Simulation summary

crystal, symmetry, system, method, remark, result
α-cristobalite SiO2(101) with 4.9 single silanols per nm², -, "band of the O-H stretch of weakly hydrogen-bonded OH bonded to Si (one mode per cell) at the reacting site after the step Zn-O-H* + Hf(NMe2)4 → Zn-O-Hf(NMe2)3* + HNMe2 (earlier: ZnMe2 binds at O-H and loses Me as CH4, then H2O replaces the grafted group's Me with OH, releasing CH4), 1.6 nm² cell", r2SCAN+rVV10, such values missed their lab check in r2SCAN+rVV10; the product may have lower forms, harmonic wavenumber 3627 cm⁻¹; harmonic frequency of the deuterated isotopologue (D replacing H) 2642 cm⁻¹
hydroxylated (-111) surface of monoclinic HfO2 with 2.3 terminal OH/nm² and 2.3 bridging OH/nm², -, "band of the skeletal bend at C bonded to C and three F (mixed with the antisymmetric C-F stretch of CF bonded to C and two F; skeletal bend at C bonded to C and two O; the 2nd highest in wavenumber of 4 such; one mode per cell) at the reacting site after the step OH* + CF3COOH → O2CCF3* + H2O, slab model with a cell area of 1.3 nm²", r2SCAN+rVV10, such values missed their lab check in r2SCAN+rVV10; the product may have lower forms, harmonic wavenumber 618 cm⁻¹; harmonic frequency of the deuterated isotopologue (D replacing H) 619 cm⁻¹
HZO, Pc, "zirconium-site aluminum neighboring oxygen-site nitrogen, polar orthorhombic phase, Hf and Zr in alternate (001) planes, charge +1, at a 3-fold site of O, C1 symmetry, local vibrational mode: the only one, mainly a stretch of O-N", RPBE at r2SCAN's lattice, "its lab check passed, but had no case like this", harmonic wavenumber 904 cm⁻¹
zinc-blende ZnS, F-43m, "Al on Zn's site next to interstitial H, charge 0, C3v symmetry, local vibrational mode: the 4th highest of 5, in a phonon gap", r²SCAN, "its lab check passed, but had no case like this", harmonic wavenumber 241 cm⁻¹; harmonic wavenumber ω for ³⁴S labelling of a single ³²S site at a distance of 2.58 Å from the defect Al atom 239 cm⁻¹
gallium arsenide, -, "arsenic-site nitrogen neighboring hydrogen in an interstitial position, charge 0, C3v symmetry, local vibrational mode: the highest of 4, mainly a stretch of N-H", PBEsol at r2SCAN's lattice, -, "harmonic mode frequency ω (64-site supercell, Brillouin zone sampled at one point) 2853 cm⁻¹"
2H-MoS2, P63/mmc, "Cl on S's site next to O on S's site, 2H polytype, at the measured lattice, charge +1, C3v symmetry, local vibrational mode: the 3rd highest of 3, mostly of atoms other than the defect's O, in a phonon gap", GGA-PBEsol, "its lab check passed, but had no case like this", harmonic wavenumber 242 cm⁻¹
tungstenite (tungsten disulfide), P6_3/mmc, "tungsten-site tantalum neighboring hydrogen in an interstitial position, 2H polytype, at the measured lattice, charge 0, C2v symmetry, local vibrational mode: the highest of 4", GGA-PBEsol, -, harmonic wavenumber 1617 cm⁻¹
β-Si3N4(0001) functionalized with NH2 at 6.0/nm² and NH at 6.0/nm², -, "band of the antisymmetric Si-N stretch of NH bonded to two Si (one mode per cell) at the reacting site before the step Ru(dmbd)(CO)3 → Ru(dmbd)(CO)2* + CO (dmbd = 2,3-dimethylbutadiene), slab model with a cell area of 1.5 nm²", r2SCAN+rVV10, "such values missed their lab check in r2SCAN+rVV10; less sure, as it couples to atoms that were held", harmonic wavenumber 949 cm⁻¹